{"compound": "Co2AlSi", "space_group": "P4/mmm", "method": "LDA (VWN)", "remark": "doubtful: it includes the strain energy of another functional's geometry", "energy of mixing from CoSi and CoAl in the Pm-3m structure [meV/atom]": -51.31}